## amorphous InGaZnO4 cooled from the melt at 3 K/ps, Zn atom (bonded to 4 O at 1.98 to 2.01 Å), defect-free quenched configuration #8
HSE06 on r²SCAN geometries results
remark: such values missed their lab check; a learned potential made the glass
⁶⁷Zn NMR quadrupolar coupling parameter C_Q: -13.1 MHz